With DD-RSH-CAM, we obtain for a substitutional Hg impurity at the Ga site (Hg_Ga) in wolframite-type gallium tantalate (1 in 4) (remark: doubtful) a net spin magnetisation per cell of 0.250 μ_B and a highest spin moment of any atom of 0.073 μ_B.